Simulation summary

| Crystal | Space group | Case | Functional | N(E) within ~0.4 eV of EF [states/eV per atom] |
|---|---|---|---|---|
| Sc5Ge2Te2 | Cmce | Si substituting for Ge, 1 in 8 | LDA | 0.829 |
| Sc5P4O | I4 | - | r²SCAN | 0.204 |
| GaGe2Sb | I-42d | - | optB88-vdW | 0.071 |
| CoTa2Se6 | C2/m | - | r2SCAN+rVV10 | 0.462 |